crystal; space group; system; lab value; functional; conduction-band effective mass [m0]
MgCd3Zn4O8; Pm; +0.75% uniaxial strain along [001]; -; DFT (PBE); 0.11
2H beta-GaSe; -; biaxially strained by -2.4% in the (0001) plane; unstrained GaSe (hexagonal, P63/mmc): electron mass = 1.6 m_e (along c); PBE+D3(BJ); 0.35
GaAlO3; Cm; +3.6% shear strain between [001] and [010]; -; DFT (PBE); 0.31
GeSi3O8; Pmmm; biaxially strained by +0.8% in the (001) plane; -; DFT (PBEsol); 0.40
CdP2; I4122; +4.5% shear, axes [110] and [001]; -; r2SCAN meta-GGA; 0.32
Ga2ScBN4; P3m1; -; -; optB88-vdW; 0.59
zinc blende AlP; -; -; -; revPBE; 0.34
pyrochlore Pb2Ta2O7; -; P = 6 GPa; -; DFT (PBE); 0.99